{"compound": "RbKSn2O3", "space_group": "R-3m", "method": "r²SCAN+rVV10", "ρ_calc [g/cm^3]": 4.47, "formation energy with respect to competing phases [meV/atom]": 6, "cohesive energy E_c [eV per atom]": 4.08}
{"compound": "Zr2Be2Zn", "space_group": "Cmmm", "method": "r²SCAN", "ρ_calc [g/cm^3]": 5.70, "formation energy with respect to competing phases [meV/atom]": -2, "cohesive energy E_c [eV per atom]": 4.34, "DOS at E_F [per eV per atom]": 0.49}